Simulation summary

DFT (LDA) predicts that a rhombohedral ZrSiC2(11-20) slab (space group R3m, #160) (9.9-Å-thick slab) has a calculated band-gap energy of 0.71 eV.
r2SCAN+rVV10 predicts that the (0001) surface of SnO2 (space group P3221) (8.4 Å film) has a calculated band-gap energy of 2.26 eV. Measurements on bulk SnO2 (rutile, P42/mnm) find a band gap of 3.7 eV (0 K).
HSE06@PBE gives an orthorhombic Cd3SSeTe(010) slab (space group Imm2, #44) (4.4-Å-thick slab) a calculated band-gap energy of 2.35 eV.
HSE06+D3(BJ) predicts that orthorhombic HfMoO5 (space group Pmc2_1, #26) has a calculated band-gap energy of 1.59 eV.
HSE06@PBE predicts that monoclinic LaYTa2O8 (space group C2, #5) has a calculated band-gap energy of 5.86 eV.
rSCAN predicts that CsSrBr3 (space group Pnma) has a calculated band-gap energy of 5.34 eV.
PBEsol0 predicts that a monoclinic Ag3In2BiO6(010) slab (space group C2/m, #12) (15.3-Å-thick slab) has a calculated band-gap energy of 3.23 eV.
HSE06@PBE predicts that the (001) surface of high-temperature clinoenstatite (MgSiO3) (space group C2/c) (9.8 Å film) has a calculated band-gap energy of 4.88 eV. Measurements on bulk MgSiO3 (enstatite, Pbca) find a band gap of 8.8 eV (300 K, normal-incidence specular reflectance).
WC predicts that a tetragonal NaLuO2(001) slab (space group I4_1/amd, #141) (10.1-Å-thick slab) has a calculated band-gap energy of 2.99 eV.
DFT (PBE) gives a hexagonal TiS(11-20) slab (space group P-6m2, #187) (6.4-Å-thick slab) a calculated band-gap energy of 0.00 eV.
WC predicts that the (10-10) surface of Ti (space group P6/mmm) (18.5 Å film) has a calculated band-gap energy of 0.00 eV. As measured, bulk Ti (P63/mmc) has a band gap of 0 eV (a metal, no gap).
DFT (LDA) predicts that a rhombohedral Ag2In(11-20) slab (space group R3m, #160) (6.1-Å-thick slab) has a calculated band-gap energy of 0.00 eV.
r2SCANh predicts that antiperovskite Ca3SnO (space group Pm-3m) has a calculated band-gap energy of 0.49 eV.
hybrid DFT (HSE06) predicts that a two-dimensional structure of GeC has a calculated band-gap energy of 2.84 eV.
HSE06@PBE gives monoclinic Al3Ga3As4Sb2 (space group Cm, #8) a calculated band-gap energy of 1.34 eV.
LAK gives a rhombohedral ordered Sc0.25In0.25Al0.5N(11-20) slab (space group R-3m, #166) (6.2-Å-thick slab) a calculated band-gap energy of 0.38 eV.